With GAM, we obtain for the (11-20) surface of SrNiCuSi in P-6m2 (4.0 Å film) a theoretical electronic band gap of 0.0 eV.

With r2SCAN meta-GGA, we obtain for a (010)-oriented orthorhombic Ni2Sc2Zn surface in #71 (5.1 Å thin film) a theoretical electronic band gap of 0.0 eV.

Calculations on a thin (111)-oriented layer of ordered Mg2Si0.25Sn0.75 (ca. 12 Å thick) with HSE06 hybrid DFT yield a theoretical electronic band gap of 0.7 eV.

With HSE06 hybrid DFT, we obtain for a (001)-oriented B19 MoRh surface (14.3 Å thin film) a theoretical electronic band gap of 0.0 eV. Experimentally, bulk MoRh (phase not stated) has a band gap of 0 eV (a metal, no gap).

With HSEsol, we obtain for a (110)-oriented tetragonal Au2InZr3 surface in #123 (8.7 Å thin film) a theoretical electronic band gap of 0.0 eV.

With HSE06 hybrid DFT, we obtain for a (10-11)-oriented rhombohedral LaMg8Sb6 surface in #148 (13.3 Å thin film) a theoretical electronic band gap of 0.0 eV.

Calculations on a (010)-oriented orthorhombic CrV surface in #65 (10.4 Å thin film) with r2SCAN meta-GGA yield a theoretical electronic band gap of 0.0 eV.

With HSE06 hybrid DFT, we obtain for orthorhombic PS3Tl in #71 a theoretical electronic band gap of 2.8 eV.